Simulation summary

At the r2SCAN meta-GGA level, SrCu(SeO3)2(100) [C2/c] (outermost layer O, subsurface Se) shows an O surface-atom displacement along the outward normal, referenced to the slab center of -0.18 Å.